Calculated properties

- Al solute at the (11-24)[1-100] symmetrical tilt grain boundary in hcp Ru, lowest-energy interstitial site, one solute atom per 0.65 nm²: r2SCAN (remark: this method missed its lab check) segregation energy ΔE_seg from a bulk Ru substitutional site (negative if bound) -0.07 eV